| Formula | Space group | System | Functional | Remark | Density of states within about 0.2 eV of the Fermi level [states/eV per atom] |
|---|---|---|---|---|---|
| GeSb2Te4 | R-3m | - | GGA-PBE | doubtful | 0.327 |
| tetragonal ordered Hf0.25Ti0.75 | #123 | shear strain of +6.75% between the [110] and [001] directions | GGA-PBEsol | - | 1.761 |